{"compound": "tetragonal CoRhIrPt", "space_group": "P4mm", "method": "r²SCAN", "plasma frequency [eV]": 5.51, "rms Fermi velocity [×10⁵ m/s]": 3.96, "resistivity times mean free path [×10⁻¹⁶ Ω m²]": 7.03, "lowest plasma frequency [eV]": 2.95, "highest plasma frequency [eV]": 6.41, "resistivity times mean free path along best axis [×10⁻¹⁶ Ω m²]": 5.23}
{"compound": "HoFe4Al8", "space_group": "I4/mmm", "method": "r²SCAN", "plasma frequency [eV]": 3.96, "rms Fermi velocity [×10⁵ m/s]": 4.36, "resistivity times mean free path [×10⁻¹⁶ Ω m²]": 15.4, "lowest plasma frequency [eV]": 3.03, "highest plasma frequency [eV]": 4.36, "resistivity times mean free path along best axis [×10⁻¹⁶ Ω m²]": 12.8}
{"compound": "Ba3Fe2O7", "space_group": "I4/mmm", "method": "r²SCAN+U", "plasma frequency [eV]": 2.10, "rms Fermi velocity [×10⁵ m/s]": 3.41, "resistivity times mean free path [×10⁻¹⁶ Ω m²]": 52.6, "lowest plasma frequency [eV]": 0.67, "highest plasma frequency [eV]": 2.53, "resistivity times mean free path along best axis [×10⁻¹⁶ Ω m²]": 38.3}
{"compound": "Sc5ZrRh4", "space_group": "P4/mmm", "method": "r²SCAN", "plasma frequency [eV]": 3.51, "rms Fermi velocity [×10⁵ m/s]": 4.11, "resistivity times mean free path [×10⁻¹⁶ Ω m²]": 18.1, "lowest plasma frequency [eV]": 2.55, "highest plasma frequency [eV]": 3.90, "resistivity times mean free path along best axis [×10⁻¹⁶ Ω m²]": 15.3}
{"compound": "orthorhombic BaPd2Sn", "space_group": "Pmmn", "method": "r²SCAN", "plasma frequency [eV]": 4.11, "rms Fermi velocity [×10⁵ m/s]": 4.87, "resistivity times mean free path [×10⁻¹⁶ Ω m²]": 17.9, "lowest plasma frequency [eV]": 0.83, "highest plasma frequency [eV]": 5.35, "resistivity times mean free path along best axis [×10⁻¹⁶ Ω m²]": 10.5}
{"compound": "tetragonal Cu2Ag7", "space_group": "I4/mmm", "method": "r²SCAN", "plasma frequency [eV]": 8.46, "rms Fermi velocity [×10⁵ m/s]": 12.9, "resistivity times mean free path [×10⁻¹⁶ Ω m²]": 9.10, "lowest plasma frequency [eV]": 8.41, "highest plasma frequency [eV]": 8.49, "resistivity times mean free path along best axis [×10⁻¹⁶ Ω m²]": 8.77}
{"compound": "Ca2Zn4GeSi3", "space_group": "P-4m2", "method": "r²SCAN", "plasma frequency [eV]": 4.87, "rms Fermi velocity [×10⁵ m/s]": 9.99, "resistivity times mean free path [×10⁻¹⁶ Ω m²]": 22.7, "lowest plasma frequency [eV]": 1.67, "highest plasma frequency [eV]": 5.85, "resistivity times mean free path along best axis [×10⁻¹⁶ Ω m²]": 16.1}
{"compound": "tetragonal DyPt2Si2", "space_group": "I4/mmm", "method": "r²SCAN", "plasma frequency [eV]": 5.27, "rms Fermi velocity [×10⁵ m/s]": 5.92, "resistivity times mean free path [×10⁻¹⁶ Ω m²]": 11.1, "lowest plasma frequency [eV]": 4.85, "highest plasma frequency [eV]": 6.02, "resistivity times mean free path along best axis [×10⁻¹⁶ Ω m²]": 9.06}
{"compound": "AlB2-type ScB2", "method": "r²SCAN", "plasma frequency [eV]": 5.57, "rms Fermi velocity [×10⁵ m/s]": 6.49, "resistivity times mean free path [×10⁻¹⁶ Ω m²]": 10.6, "lowest plasma frequency [eV]": 5.32, "highest plasma frequency [eV]": 5.69, "resistivity times mean free path along best axis [×10⁻¹⁶ Ω m²]": 9.97}
{"compound": "SrPt2Zn5", "space_group": "Immm", "method": "r²SCAN", "plasma frequency [eV]": 5.26, "rms Fermi velocity [×10⁵ m/s]": 6.81, "resistivity times mean free path [×10⁻¹⁶ Ω m²]": 13.0, "lowest plasma frequency [eV]": 5.01, "highest plasma frequency [eV]": 5.60, "resistivity times mean free path along best axis [×10⁻¹⁶ Ω m²]": 11.5}
{"compound": "Ba2GaAl3", "space_group": "Pmm2", "method": "r²SCAN", "plasma frequency [eV]": 1.60, "rms Fermi velocity [×10⁵ m/s]": 2.64, "resistivity times mean free path [×10⁻¹⁶ Ω m²]": 60.9, "lowest plasma frequency [eV]": 0.89, "highest plasma frequency [eV]": 1.88, "resistivity times mean free path along best axis [×10⁻¹⁶ Ω m²]": 44.7}
{"compound": "triclinic PdPt4Zn", "space_group": "P-1", "method": "r²SCAN", "plasma frequency [eV]": 3.65, "rms Fermi velocity [×10⁵ m/s]": 2.72, "resistivity times mean free path [×10⁻¹⁶ Ω m²]": 11.5, "lowest plasma frequency [eV]": 3.23, "highest plasma frequency [eV]": 3.98, "resistivity times mean free path along best axis [×10⁻¹⁶ Ω m²]": 10.1}